Calculated properties

* alpha-ZnP2O6, (100) face, terminated by 2 O over P and O, from the bulk band edges: r2SCAN CBM depth below vacuum 5.2 eV
* beta-Ga2O3, C(O)-Zn(Ga) associate: HSE06 (remark: the host may rearrange around C_O–Zn_Ga(+5); C_O–Zn_Ga(+5) may not be converged) charge-state transition level (+5/+3) referenced to the VBM 1.75 eV, charge-state transition level (+5/+3) under the CBM 2.44 eV
* Ir2YBa3O9 in P6_3/mmc: r2SCAN N(EF) including spin-orbit coupling 0.36 per eV per atom
* SrMo0.5Fe0.5O3 in Pm-3m, random alloy: r2SCAN+U average volume per atom 12 Å3/atom